Relaxed structures from a DFT study of these cases:
- an N vacancy with added O near the interface of Si3N4 on Si(001)
- an N vacancy near the interface of Si3N4 on Si(001)

They can include metastable forms and reference structures, such as a clean host or a free molecule. Learned potentials proposed many of the starting structures, and made any amorphous part.

A periodic cell (H18N71OSi163, charge -1), relaxed in r2SCAN:
253
Lattice="11.5491 0 0 0 11.5491 0 0.5542 0.4135 28.1478" pbc="T T T"
N 6.853 3.532 0.022
Si 6.555 8.953 0.032
N 11.393 5.016 0.089
N 6.551 10.642 0.12
H 0.083 5.988 0.245
N 4.028 3.93 0.475
N 4.151 0.23 0.569
Si 9.709 0.46 0.795
Si 9.917 4.545 0.974
Si 9.714 8.474 0.962
Si 2.466 3.452 1.139
Si 5.636 3.796 1.21
Si 2.54 11.52 1.222
Si 2.813 7.717 1.323
Si 5.639 11.414 1.406
Si 5.21 7.831 1.539
Si 9.965 2.362 2.219
Si 2.122 5.655 2.341
Si 9.767 6.383 2.367
Si 5.884 5.805 2.504
Si 9.632 10.203 2.484
Si 5.991 1.913 2.573
Si 2.163 9.634 2.565
Si 2.261 1.797 2.701
Si 5.715 9.674 2.924
Si 8.035 2.152 3.725
Si 0.182 6.046 3.696
Si 0.199 2.136 3.789
Si 7.874 6.041 3.768
Si 0.102 9.873 3.764
Si 3.966 5.762 3.886
Si 7.825 9.839 3.95
Si 4.144 1.92 4.051
Si 3.84 9.725 4.215
Si 0.186 4.098 5.108
Si 7.932 4.069 5.116
Si 0.173 7.913 5.137
Si 0.17 0.21 5.194
Si 7.897 0.257 5.227
Si 7.856 7.875 5.24
Si 4.05 3.916 5.3
Si 3.954 7.691 5.317
Si 4.009 0.111 5.492
Si 9.834 4.043 6.516
Si 9.817 7.843 6.548
Si 9.816 0.163 6.601
Si 2.067 4.016 6.564
Si 6.025 4.016 6.562
Si 2.025 7.831 6.612
Si 5.936 7.825 6.603
Si 2.018 0.187 6.69
Si 6.017 0.17 6.687
Si 9.824 2.134 7.917
Si 9.825 5.933 7.934
Si 9.821 9.748 7.948
Si 2.047 2.138 7.989
Si 5.987 2.13 7.984
Si 2.062 5.916 7.96
Si 5.978 5.915 7.962
Si 2.074 9.75 7.976
Si 5.984 9.741 7.984
Si 4.017 2.135 9.299
Si 7.924 2.129 9.318
Si 4.018 5.937 9.288
Si 7.903 5.925 9.311
Si 11.722 5.913 9.341
Si 7.909 9.716 9.341
Si 4.024 9.754 9.309
Si 11.697 2.133 9.356
Si 11.726 9.726 9.357
Si 4.023 0.164 10.599
Si 7.928 0.159 10.603
Si 11.729 11.704 10.633
Si 7.906 4.044 10.718
Si 4.012 4.051 10.684
Si 4.026 7.824 10.703
Si 7.896 7.792 10.741
Si 11.73 4.044 10.751
Si 11.74 7.797 10.753
Si 5.977 11.722 11.894
Si 2.112 0.186 11.972
Si 5.937 4.058 12.036
Si 9.826 11.665 11.993
Si 9.818 4.05 12.108
Si 2.128 4.058 12.106
Si 2.131 7.803 12.13
Si 5.94 7.798 12.092
Si 9.815 7.755 12.123
Si 5.93 2.071 13.263
Si 9.858 2.052 13.31
Si 2.088 9.828 13.337
Si 6 9.835 13.272
Si 2.148 2.086 13.37
Si 9.811 9.735 13.361
Si 2.154 5.904 13.617
Si 5.914 5.889 13.554
Si 9.836 5.89 13.62
Si 7.873 2.003 14.518
Si 4.072 9.966 14.569
Si 4.087 2.107 14.721
Si 11.766 2.073 14.685
Si 7.878 9.72 14.687
Si 11.719 9.752 14.719
Si 7.833 5.826 14.931
Si 11.793 5.88 15.036
Si 4.063 5.886 15.102
Si 7.869 11.712 15.922
Si 4.149 8.18 15.993
Si 11.654 11.7 16.018
Si 7.882 3.716 16.067
Si 4.034 11.777 16.109
Si 7.799 7.852 16.165
Si 11.77 3.813 16.288
Si 11.857 7.951 16.256
Si 4.101 3.708 16.454
H 9.643 9.78 17.121
Si 9.698 0.669 17.287
Si 9.764 3.129 17.32
Si 9.766 8.295 17.334
Si 2.376 8.633 17.411
Si 2.007 11.696 17.384
Si 6.046 11.711 17.383
Si 5.941 8.543 17.482
Si 6.193 3.215 17.647
Si 2.045 3.129 17.662
N 6.102 10.15 18.174
N 2.124 10.188 18.276
N 1.705 1.547 18.434
N 6.275 1.551 18.462
N 2.799 7.4 18.562
N 5.708 7.467 18.818
N 9.635 3.92 18.87
O 2.147 4.128 18.911
N 6.635 4.329 18.945
H 6.418 6.741 18.884
H 11.578 7.361 18.882
H 6.821 10.118 18.907
Si 9.953 11.209 19.433
N 4.194 5.205 19.538
Si 4.234 6.891 19.469
Si 1.346 7.283 19.518
N 11.136 9.936 19.492
Si 11.209 4.597 19.568
Si 9.834 8.753 19.64
Si 8.167 4.044 19.679
Si 1.256 10.14 19.822
Si 0.819 1.477 20.003
N 8.761 10.133 20.147
N 10.708 0.976 20.176
Si 6.396 1.694 20.228
H 10.092 1.781 20.238
Si 5.45 4.334 20.253
Si 2.649 4.821 20.273
N 0.551 3.119 20.492
N 1.625 8.69 20.559
N 7.779 2.62 20.66
N 5.096 2.732 20.708
N 1.783 6.231 20.742
N 1.593 11.57 20.797
H 3.971 10.188 20.909
N 9.263 7.798 20.997
H 6.131 8.698 21.025
N 8.348 5.062 21.077
N 4.164 7.213 21.247
N 10.884 5.158 21.303
N 5.966 0.576 21.513
Si 2.551 7.67 21.531
Si 8.337 9.252 21.602
H 6.588 5.775 21.726
Si 9.541 6.173 21.689
N 6.612 9.249 21.734
N 5.831 5.106 21.77
Si 11.261 3.569 21.914
N 3.175 4.385 21.86
N 3.973 10.405 21.907
Si 8.313 3.603 21.988
Si 4.88 1.823 22.161
Si 2.642 11.497 22.218
N 9.816 2.804 22.333
Si 4.327 5.732 22.253
Si 5.683 10.591 22.294
N 3.171 1.594 22.376
H 11.578 8.761 22.471
Si 2.508 3.13 22.836
H 11.017 11.581 22.789
N 0.814 3.074 23.137
N 11.287 7.994 23.066
N 2.385 8.067 23.112
N 8.945 9.562 23.241
N 9.238 6.457 23.427
N 8.024 3.813 23.705
N 8.227 0.963 23.848
N 5.438 2.059 23.822
Si 9.792 8.103 23.829
N 2.084 10.846 23.797
N 10.883 11.531 23.799
Si 9.145 2.423 23.852
Si 1.08 7.443 23.942
N 4.211 5.972 23.958
N 6.046 10.845 24.006
N 1.349 5.803 24.093
Si 9.219 11.096 24.172
H 4.424 7.924 24.252
Si 2.658 9.254 24.289
Si 6.592 0.907 24.437
N 3.052 3.54 24.398
H 0.578 5.267 24.469
Si 8.391 5.329 24.479
N 4.292 8.835 24.683
Si 11.999 2.766 24.773
Si 2.812 5.221 24.757
Si 0.788 11.55 24.759
N 7.036 6.286 24.915
N 10.298 2.514 25.039
Si 5.487 5.641 25.044
Si 4.452 2.807 25.07
N 1.401 8.448 25.33
Si 5.547 9.782 25.276
N 1.29 1.5 25.5
N 10.09 8.407 25.557
N 5.222 4.14 25.811
N 11.957 4.086 25.875
N 8.803 10.849 25.854
N 9.125 4.881 26.012
N 11.872 10.731 26.139
N 6.575 1.021 26.188
Si 10.321 3.715 26.224
N 3.917 1.729 26.308
N 6.982 8.84 26.286
Si 11.655 9.051 26.252
Si 8.815 9.236 26.352
N 2.804 5.356 26.502
Si 6.771 7.073 26.46
N 4.754 10.581 26.527
N 5.193 6.522 26.604
Si 2.294 1.72 26.914
Si 7.997 0.397 27.026
Si 5.035 0.64 26.993
H 4.022 10.048 26.978
Si 1.408 4.572 27.146
Si 4.429 5.069 27.086
H 10.287 3.251 27.611
Si 8.587 5.076 27.673
N 7.804 6.582 27.699
Si 11.99 11.083 27.815
N 9.027 1.333 27.905
N 2.049 3.179 27.928
H 2.982 8.313 28.042
N 11.6 9.258 28.023
N 2.029 11.887 27.98
H 7.742 2.977 28.109
H 8.403 7.31 28.077
N 8.839 9.011 28.064

A periodic cell (H18N71OSi163, charge -1), relaxed in r2SCAN:
253
Lattice="11.5491 0 0 0 11.5491 0 0.5542 0.4135 28.1478" pbc="T T T"
N 6.858 3.533 0.017
Si 6.57 8.955 0.038
N 11.39 5.013 0.074
N 6.56 10.644 0.121
H 0.098 5.976 0.256
N 4.034 3.942 0.48
N 4.16 0.215 0.575
Si 9.72 0.453 0.807
Si 9.919 4.54 0.969
Si 9.726 8.468 0.964
Si 2.472 3.457 1.141
Si 5.645 3.799 1.213
Si 2.545 11.52 1.225
Si 2.816 7.721 1.319
Si 5.648 11.411 1.417
Si 5.214 7.831 1.537
Si 9.969 2.362 2.222
Si 2.121 5.66 2.338
Si 9.766 6.378 2.364
Si 5.886 5.806 2.507
Si 9.635 10.196 2.486
Si 5.993 1.915 2.576
Si 2.162 9.635 2.564
Si 2.262 1.8 2.698
Si 5.718 9.67 2.929
Si 8.034 2.155 3.728
Si 0.181 6.044 3.695
Si 0.202 2.14 3.791
Si 7.873 6.043 3.771
Si 0.103 9.874 3.768
Si 3.963 5.764 3.883
Si 7.826 9.838 3.954
Si 4.141 1.925 4.051
Si 3.836 9.728 4.213
Si 0.183 4.099 5.112
Si 7.926 4.071 5.121
Si 0.168 7.912 5.137
Si 0.167 0.214 5.196
Si 7.892 0.26 5.229
Si 7.852 7.876 5.245
Si 4.042 3.92 5.302
Si 3.943 7.693 5.314
Si 4.001 0.115 5.49
Si 9.829 4.043 6.518
Si 9.814 7.842 6.549
Si 9.811 0.166 6.6
Si 2.06 4.019 6.572
Si 6.014 4.02 6.565
Si 2.017 7.832 6.617
Si 5.922 7.827 6.599
Si 2.012 0.191 6.694
Si 6.007 0.175 6.686
Si 9.81 2.135 7.92
Si 9.817 5.933 7.934
Si 9.813 9.75 7.941
Si 2.034 2.14 7.998
Si 5.971 2.134 7.987
Si 2.051 5.919 7.97
Si 5.961 5.922 7.962
Si 5.965 9.743 7.976
Si 2.062 9.753 7.979
Si 4.003 2.141 9.31
Si 7.907 2.129 9.32
Si 4.005 5.942 9.3
Si 7.891 5.929 9.301
Si 7.893 9.714 9.32
Si 4.01 9.762 9.314
Si 11.678 2.133 9.363
Si 11.707 5.914 9.351
Si 11.711 9.731 9.359
Si 4.001 0.169 10.612
Si 7.895 11.696 10.588
Si 11.703 11.704 10.643
Si 3.995 4.056 10.701
Si 7.884 4.052 10.709
Si 4.01 7.836 10.711
Si 7.886 7.8 10.722
Si 11.71 4.042 10.761
Si 11.722 7.803 10.757
Si 5.96 11.723 11.901
Si 2.083 0.201 11.984
Si 5.93 4.058 12.041
Si 9.779 11.649 11.979
Si 9.784 4.049 12.103
Si 2.104 4.057 12.12
Si 2.109 7.822 12.137
Si 5.94 7.805 12.078
Si 9.791 7.766 12.119
Si 9.804 2.036 13.28
Si 5.901 2.071 13.271
Si 5.982 9.828 13.273
Si 2.128 2.091 13.401
Si 9.774 9.737 13.375
Si 2.051 9.845 13.352
Si 5.899 5.903 13.54
Si 2.127 5.921 13.616
Si 9.805 5.898 13.606
Si 7.844 1.985 14.529
Si 4.053 9.958 14.561
Si 11.71 2.07 14.658
Si 7.843 9.722 14.716
Si 11.676 9.796 14.744
Si 4.061 2.124 14.758
Si 7.809 5.846 14.936
Si 11.748 5.937 15.022
Si 4.05 5.914 15.081
Si 4.04 8.176 15.987
Si 7.87 11.709 15.971
Si 7.855 3.723 16.061
Si 4.057 11.753 16.086
Si 11.665 11.751 16.051
Si 11.739 3.845 16.194
Si 7.725 7.853 16.206
Si 11.763 7.991 16.273
Si 4.072 3.79 16.448
Si 2.051 2.712 17.061
H 9.589 9.875 17.066
Si 9.707 0.729 17.329
Si 9.772 3.185 17.281
Si 9.683 8.405 17.359
Si 2.274 8.606 17.435
Si 6.027 11.632 17.402
Si 2.073 11.714 17.35
Si 5.803 8.451 17.49
Si 6.14 3.178 17.609
N 6.047 10.058 18.21
N 2.151 10.186 18.268
N 6.246 1.516 18.461
N 1.854 1.582 18.47
N 2.565 7.305 18.549
O 11.905 5.701 18.708
N 5.439 7.228 18.686
N 9.635 4.048 18.868
N 6.489 4.317 18.935
H 6.202 6.579 18.851
H 6.801 10.019 18.904
Si 3.958 6.694 19.381
H 11.247 7.702 19.418
N 3.739 4.934 19.486
Si 1.097 7.106 19.511
N 11.174 10.079 19.507
Si 10.03 11.361 19.512
Si 11.08 4.672 19.622
Si 8.067 4.118 19.651
Si 9.922 8.846 19.657
Si 1.306 10.15 19.807
Si 1.017 1.533 19.963
H 10.261 2.007 20.039
N 10.874 1.205 20.135
Si 6.386 1.679 20.215
Si 5.199 4.233 20.167
N 8.855 10.277 20.255
N 0.849 3.448 20.381
Si 2.321 4.713 20.541
N 1.591 8.686 20.535
N 7.763 2.669 20.617
N 5.032 2.643 20.7
N 1.659 11.599 20.8
N 1.638 6.241 20.87
H 3.988 10.137 20.933
N 9.243 7.875 20.995
N 8.287 5.13 21.051
H 6.146 8.668 21.064
N 4.064 7.104 21.152
N 10.811 5.208 21.256
N 6.024 0.58 21.546
H 6.479 5.712 21.476
Si 2.489 7.67 21.49
N 5.705 5.071 21.601
Si 8.363 9.321 21.611
Si 9.457 6.263 21.674
N 6.636 9.259 21.733
Si 8.31 3.65 21.942
Si 11.309 3.669 21.928
N 4.008 10.402 21.918
N 3.126 4.367 21.988
Si 4.903 1.794 22.191
Si 4.282 5.724 22.237
Si 2.669 11.476 22.234
N 9.856 2.895 22.275
Si 5.711 10.593 22.301
H 11.595 8.694 22.394
N 3.197 1.567 22.452
H 11.058 11.517 22.79
Si 2.548 3.079 22.942
N 0.832 3.058 23.107
N 11.301 7.994 23.066
N 2.412 8.055 23.095
N 8.958 9.584 23.264
N 9.224 6.482 23.412
N 8.037 3.829 23.656
N 8.253 0.98 23.829
N 5.464 2.077 23.841
Si 9.163 2.44 23.799
Si 9.808 8.128 23.828
N 2.097 10.827 23.799
N 10.905 11.545 23.796
N 4.231 5.954 23.946
Si 1.101 7.442 23.932
N 6.07 10.853 24.013
N 1.35 5.798 24.11
H 4.463 7.931 24.221
Si 9.242 11.111 24.179
Si 2.682 9.237 24.279
Si 6.618 0.914 24.443
N 3.048 3.526 24.486
Si 8.392 5.341 24.463
H 0.599 5.3 24.584
N 4.32 8.831 24.669
Si 12.003 2.758 24.768
Si 2.825 5.23 24.771
Si 0.808 11.537 24.761
N 7.038 6.288 24.906
N 10.304 2.534 24.994
Si 4.479 2.805 25.113
Si 5.493 5.646 25.052
N 1.422 8.44 25.323
Si 5.571 9.78 25.276
N 1.302 1.496 25.486
N 10.108 8.41 25.555
N 5.236 4.152 25.831
N 11.964 4.078 25.869
N 8.82 10.861 25.856
N 9.124 4.881 25.988
N 11.89 10.725 26.141
N 6.593 1.022 26.193
Si 10.319 3.716 26.204
N 3.938 1.711 26.32
N 7 8.845 26.275
Si 11.678 9.043 26.254
Si 8.832 9.243 26.349
N 2.808 5.38 26.512
Si 6.783 7.083 26.454
N 4.769 10.569 26.526
N 5.202 6.538 26.599
Si 2.308 1.716 26.913
Si 8.013 0.4 27.037
Si 5.055 0.622 27.005
H 4.051 10.028 26.99
Si 1.417 4.571 27.146
Si 4.434 5.09 27.099
H 10.267 3.227 27.578
Si 8.594 5.072 27.663
N 7.82 6.583 27.683
Si 12.001 11.077 27.82
N 9.044 1.335 27.911
N 2.065 3.179 27.915
H 2.989 8.316 28.036
N 11.614 9.25 28.023
N 2.038 11.887 27.976
H 7.751 2.978 28.115
H 8.416 7.309 28.07
N 8.852 9.014 28.059

A periodic cell (H18N71OSi163, net moment 1 μB), relaxed in r2SCAN:
253
Lattice="11.5491 0 0 0 11.5491 0 0.5542 0.4135 28.1478" pbc="T T T"
N 6.857 3.531 0.017
Si 6.567 8.954 0.039
N 11.389 5.012 0.075
N 6.557 10.643 0.121
H 0.092 5.978 0.251
N 4.032 3.942 0.481
N 4.158 0.214 0.575
Si 9.719 0.452 0.804
Si 9.918 4.539 0.969
Si 9.725 8.468 0.962
Si 2.471 3.456 1.142
Si 5.644 3.797 1.212
Si 2.543 11.517 1.225
Si 2.813 7.718 1.32
Si 5.646 11.41 1.417
Si 5.211 7.829 1.536
Si 9.968 2.36 2.22
Si 2.119 5.657 2.339
Si 9.765 6.377 2.363
Si 5.884 5.804 2.506
Si 9.634 10.195 2.485
Si 5.992 1.914 2.575
Si 2.16 9.632 2.565
Si 2.261 1.797 2.699
Si 5.716 9.667 2.928
Si 8.034 2.152 3.725
Si 0.178 6.043 3.694
Si 0.2 2.137 3.79
Si 7.872 6.04 3.768
Si 0.101 9.872 3.766
Si 3.962 5.761 3.883
Si 7.824 9.835 3.951
Si 4.141 1.922 4.051
Si 3.836 9.724 4.214
Si 0.18 4.097 5.11
Si 7.925 4.068 5.116
Si 0.165 7.911 5.136
Si 0.164 0.211 5.194
Si 7.89 0.257 5.224
Si 7.85 7.873 5.241
Si 4.042 3.917 5.301
Si 3.944 7.689 5.315
Si 4.001 0.111 5.489
Si 9.825 4.042 6.515
Si 9.809 7.84 6.546
Si 9.807 0.163 6.597
Si 2.058 4.017 6.567
Si 6.015 4.017 6.562
Si 2.016 7.829 6.612
Si 5.926 7.824 6.599
Si 2.01 0.188 6.689
Si 6.008 0.171 6.684
Si 9.807 2.132 7.914
Si 9.812 5.932 7.932
Si 9.807 9.748 7.941
Si 2.032 2.137 7.991
Si 5.972 2.13 7.982
Si 2.05 5.917 7.965
Si 5.964 5.917 7.962
Si 2.061 9.75 7.973
Si 5.968 9.74 7.976
Si 4.002 2.137 9.3
Si 7.907 2.125 9.317
Si 4.005 5.941 9.291
Si 7.891 5.928 9.309
Si 11.704 5.912 9.342
Si 7.892 9.713 9.33
Si 4.011 9.756 9.305
Si 11.676 2.129 9.353
Si 11.708 9.725 9.351
Si 4.004 0.164 10.598
Si 7.9 11.699 10.595
Si 11.7 11.7 10.63
Si 7.886 4.044 10.711
Si 11.704 4.039 10.748
Si 3.996 4.054 10.687
Si 4.008 7.832 10.704
Si 7.881 7.797 10.736
Si 11.716 7.799 10.749
Si 5.956 11.715 11.898
Si 2.084 0.181 11.961
Si 5.925 4.059 12.036
Si 9.791 11.648 11.986
Si 9.79 4.047 12.107
Si 2.101 4.06 12.098
Si 2.105 7.816 12.123
Si 5.926 7.804 12.088
Si 9.794 7.765 12.125
Si 9.814 2.037 13.294
Si 5.921 2.07 13.26
Si 2.045 9.836 13.341
Si 5.976 9.831 13.284
Si 2.13 2.081 13.352
Si 9.778 9.737 13.382
Si 5.896 5.896 13.546
Si 2.118 5.914 13.598
Si 9.8 5.894 13.611
Si 7.851 1.984 14.541
Si 11.735 2.041 14.643
Si 4.034 9.947 14.561
Si 4.068 2.097 14.702
Si 7.843 9.715 14.716
Si 11.684 9.779 14.746
Si 7.806 5.849 14.941
Si 11.755 5.923 15.016
Si 4.028 5.897 15.066
Si 4.041 8.159 15.986
Si 7.863 11.7 15.968
Si 7.859 3.729 16.063
Si 11.648 11.734 16.058
Si 4.05 11.76 16.082
Si 11.751 3.815 16.175
Si 7.726 7.855 16.21
Si 11.758 7.974 16.277
Si 4.085 3.735 16.398
H 9.598 9.869 17.055
Si 9.692 0.723 17.332
Si 9.775 3.181 17.285
Si 9.684 8.401 17.364
Si 2.272 8.588 17.426
Si 6.025 11.642 17.407
Si 2.061 11.701 17.36
Si 2.043 3.188 17.536
Si 5.804 8.455 17.488
Si 6.15 3.171 17.619
N 6.034 10.067 18.201
N 2.151 10.186 18.25
N 1.84 1.612 18.404
N 6.253 1.516 18.463
N 2.571 7.294 18.539
O 11.875 5.72 18.707
N 5.445 7.25 18.694
N 9.643 4.042 18.866
N 6.5 4.315 18.931
H 6.236 6.667 18.947
H 6.773 10.026 18.912
Si 3.97 6.703 19.388
H 11.249 7.712 19.429
N 3.771 4.946 19.489
Si 1.099 7.107 19.506
N 11.18 10.078 19.496
Si 10.028 11.351 19.51
Si 11.077 4.676 19.631
Si 8.075 4.116 19.654
Si 9.926 8.84 19.663
Si 1.308 10.149 19.8
Si 1.014 1.536 19.942
H 10.261 2.004 20.035
N 10.877 1.202 20.11
Si 6.392 1.679 20.224
Si 5.221 4.239 20.176
N 8.862 10.271 20.255
N 0.846 3.431 20.381
Si 2.334 4.708 20.525
N 1.608 8.687 20.517
N 7.77 2.666 20.614
N 5.038 2.647 20.698
N 1.679 11.614 20.763
N 1.645 6.236 20.855
H 3.996 10.145 20.921
N 8.297 5.125 21.05
N 9.24 7.869 20.991
H 6.14 8.66 21.073
N 4.069 7.105 21.153
N 10.819 5.2 21.264
N 6.024 0.58 21.545
H 6.493 5.715 21.5
Si 2.492 7.668 21.487
N 5.715 5.076 21.611
Si 8.363 9.316 21.615
Si 9.463 6.261 21.682
N 6.636 9.261 21.727
Si 8.316 3.644 21.945
Si 11.307 3.657 21.936
N 4.008 10.405 21.907
N 3.13 4.365 21.978
Si 4.906 1.797 22.193
Si 4.284 5.722 22.241
Si 2.674 11.481 22.226
N 9.857 2.88 22.274
Si 5.71 10.592 22.303
N 3.198 1.571 22.441
H 11.592 8.729 22.434
H 11.05 11.52 22.789
Si 2.549 3.081 22.94
N 0.835 3.053 23.109
N 11.295 7.985 23.055
N 2.405 8.056 23.087
N 8.958 9.58 23.263
N 9.226 6.478 23.415
N 8.041 3.826 23.655
N 8.25 0.977 23.829
N 5.464 2.077 23.84
Si 9.163 2.433 23.805
Si 9.807 8.124 23.834
N 2.09 10.828 23.781
N 10.902 11.543 23.796
N 4.229 5.956 23.946
Si 1.097 7.439 23.928
N 6.067 10.852 24.012
N 1.349 5.795 24.105
H 4.457 7.928 24.223
Si 9.239 11.109 24.181
Si 2.677 9.238 24.273
Si 6.616 0.912 24.446
N 3.051 3.527 24.482
Si 8.391 5.338 24.468
H 0.6 5.298 24.583
N 4.316 8.834 24.66
Si 12.005 2.757 24.772
Si 2.823 5.23 24.773
Si 0.807 11.538 24.758
N 7.037 6.287 24.905
N 10.306 2.532 24.995
Si 4.479 2.805 25.115
Si 5.492 5.647 25.053
N 1.418 8.442 25.314
Si 5.567 9.777 25.277
N 1.305 1.494 25.484
N 10.107 8.41 25.556
N 5.235 4.153 25.831
N 11.964 4.078 25.868
N 8.819 10.86 25.857
N 9.123 4.877 25.989
N 11.893 10.724 26.137
N 6.591 1.021 26.193
Si 10.32 3.715 26.206
N 3.937 1.711 26.321
N 6.998 8.845 26.274
Si 11.677 9.044 26.253
Si 8.83 9.242 26.351
N 2.807 5.38 26.512
Si 6.782 7.083 26.454
N 4.764 10.568 26.525
N 5.2 6.539 26.598
Si 2.308 1.715 26.915
Si 8.011 0.4 27.038
Si 5.053 0.621 27.006
H 4.046 10.028 26.988
Si 1.416 4.571 27.148
Si 4.433 5.092 27.1
H 10.271 3.225 27.58
Si 8.591 5.071 27.664
N 7.819 6.582 27.683
Si 12 11.078 27.818
N 9.042 1.335 27.911
N 2.064 3.178 27.916
H 2.986 8.314 28.037
N 11.612 9.251 28.02
N 2.037 11.886 27.977
H 7.75 2.976 28.115
H 8.413 7.307 28.073
N 8.85 9.013 28.06
